With HISS, we obtain for a +2 charged peroxide defect (self-trapped holes) in amorphous indium gallium zinc oxide (In:Ga:Zn = 1:3:6) (on atoms no more than a few Å from an O site at the VB top that originally had 1.86 Å Ga–O, 1.92 Å Zn–O and 2.11 Å In–O bonds) (remark: a learned potential made the glass; not checked against measurements, and a related check on crystals missed; a single hole may be bound too weakly; one site in one model; a lower form of another sort isn't counted) a correlation energy U including structural relaxation of -0.31 eV.
Calculations on interstitial oxygen in amorphous indium gallium zinc oxide (In:Ga:Zn = 1:3:2) (at a site where it rests at charge 0 as a peroxide ion, with O bonded to Zn at 1.98 Å, Zn at 2.07 Å, and O bonded to Ga at 1.85 Å, Ga at 2.13 Å) with HSE06 (relaxed in HSE06) (remark: a learned potential made the glass; not checked against measurements, and a related check on crystals missed; one site in one model; includes a lasting rearrangement of the glass) yield a correlation energy U including structural relaxation of -0.40 eV.
With HISS, we obtain for interstitial C near the interface of SiO2 on 4H-SiC(1-100) (5.7 Å into the amorphous SiO2 from interface 1, bonded to 1 O + 1 Si at charge +2, bonded to 1 O + 2 Si at charge -2) (remark: one site in one model; includes a wider rearrangement of the stack; the same calculation in HSE06 missed its lab check) an effective U for charge state +1 of 0.21 eV and an effective U for charge state 0 of 3.19 eV.
With r²SCAN, we obtain for an O vacancy near the interface of amorphous Al2O3 on amorphous InGaZnO4 (6.6 Å into the amorphous InGaZnO4 from interface 2, at a site bonded to 2 Ga + 1 In + 1 Zn) (remark: one site in one model; includes a wider rearrangement of the stack; not converged with the cell's size; a lower structure may be missing; the same calculation in HSE06 missed its lab check) an effective U for charge state +1 of -0.57 eV.